compound & space group & system & theory & remark & result \\
\hline
orthorhombic NbTiO₄ & Cmmm & - & mBEEF & - & mean atomic volume 11.1 Å³/atom \\
Ba2Ag & I4/mcm & - & PBEsol & - & E_f -0.13 eV atom⁻¹ \\
hexagonal AuMgAs & P6₃mc & - & LDA & doubtful: it includes the strain energy of another functional's geometry & E_f -0.33 eV atom⁻¹ \\
orthorhombic TaAu₃Se₂Te₂ & Cmm2 & - & PBEsol & - & bulk modulus B0 34 GPa \\
orthorhombic PH₂F₃ & Cmcm & pressure: 1 GPa & rVV10 & - & lowest q = 0 optical phonon frequency ν_opt (minus sign if imaginary) -38.30 1/cm \\
orthorhombic ordered PbSe₀.₂₅Te₀.₇₅ & Cmmm & - & LDA & - & E_f -0.39 eV atom⁻¹ \\
TaRuPt4 & F-43m & on the lattice of TaRuNi4 & PBEsol & - & lowest q = 0 optical phonon frequency ν_opt (minus sign if imaginary) -121.1 1/cm \\
SnCuGe & F-43m & - & PBEsol & - & E_f 0.06 eV atom⁻¹ \\
half-Heusler SnRhNb & - & under uniaxial strain of -0.75% in the [111] direction & r²SCANh & - & calculated Eg 1.35 eV \\
NaFeSe2 & I-4m2 & - & LDA & not the ground state; doubtful & mean atomic volume 19.5 Å³/atom \\
orthorhombic LaIBr₂ & Cmc2₁ & - & HSE06+D3(BJ) & - & calculated Eg 3.42 eV \\
tetragonal CdSrSi & I4̄m2 & - & r²SCAN & - & mean atomic volume 26.7 Å³/atom \\
monoclinic VRbOCl₄ & C2 & - & HSE06 & - & E_f -1.72 eV atom⁻¹ \\
trigonal ordered Ga₀.₅Al₀.₅N & P3m1 & keeping the InAlN₂ lattice & r²SCAN0 & - & calculated Eg 3.85 eV \\
CrCuSe4 & P2/m & - & LDA & - & D(E) averaged from about 0.4 eV below to about 0.4 eV above EF 0.414 states/eV per atom; maximum atom-resolved spin moment 2.603 μ_B \\
rhombohedral NiSrF₆ & R3̄m & pressure: 12 GPa & HSE06 & without LO-TO splitting & highest Γ-point phonon frequency 699 1/cm \\
SrPtGa3 & I4mm & - & r²SCAN & - & D_calc 7.978 g/cm^3; mean nearest-neighbor separation 2.667 Å; unit-cell parameter a 4.389 Å; c-axis length 10.63 Å; mean Sr-site bond distance (CN = 16) 3.397 Å \\
tetragonal AlGa₂PBi₂ & I4̄m2 & - & LDA & without LO-TO splitting & highest Γ-point phonon frequency 333 1/cm \\
tetragonal ordered Ta₀.₆₂₅Nb₀.₃₇₅ & P4/mmm & - & PBEsol & without LO-TO splitting & highest Γ-point phonon frequency 200 1/cm \\
tetragonal AlPt₅Ge & P4/mmm & - & PBEsol & without LO-TO splitting & highest Γ-point phonon frequency 253 1/cm \\
trigonal Ta₂CaO₆ & P3̄1m & - & r²SCAN & - & D_calc 6.874 g/cm^3; mean nearest-neighbor separation 2.038 Å; unit-cell parameter a 5.288 Å; c-axis length 4.966 Å; mean Ca-site bond distance (CN = 6) 2.409 Å \\
orthorhombic ordered GaAs₀.₅P₀.₅ & Cmmm & - & PET-OMat-S+D3(BJ) (machine-learned potential) & - & mean atomic volume 22.7 Å³/atom \\
monoclinic ScYNa₂S₄ & P2/m & - & optPBE-vdW & - & G_Hill 34.18 GPa; isotropic Young's modulus in the Voigt–Reuss–Hill (VRH) scheme 83.83 GPa; maximum zone-centre phonon frequency ω_max of the modelled cell 299.4 1/cm; VRH Poisson's ratio 0.226; longitudinal sound velocity vl (polycrystalline) 5.716 km/s; vt (polycrystal) 3.400 km/s \\
rhombohedral TiGa₂In₂N₅ & R3m & - & TASK & - & net spin moment 0.09 μB/atom \\